Task: estimate the HISS result for the (11-20) CsCrSe2 surface in R-3m (slab thickness = 7.7 Å).
Answer: ionisation energy 4.11 eV

Q: What does HSE06 hybrid DFT give for the (100) surface of Pd7InGe2 in I4/mmm (4.0 Å film)?
A: The theoretical bandgap is 0.00 eV.

Task: estimate the PET-MAD-S 1.6 (machine-learned potential) result for BaAg2InSe4 in I-42m.
Answer: minimum optical phonon frequency ω_min at the Γ point (imaginary modes negative) 21.91 cm-1

Task: estimate the HSE06 hybrid DFT result for Ag2AlGaSe4 in Pc.
Answer: crystallographic density Dx 5.207 g cm⁻³, ⟨dNN⟩ 2.464 Å, unit-cell parameter a 6.793 Å, unit-cell parameter b 6.996 Å, lattice parameter c 10.82 Å and angle between the a and c axes of the conventional cell 128.8 deg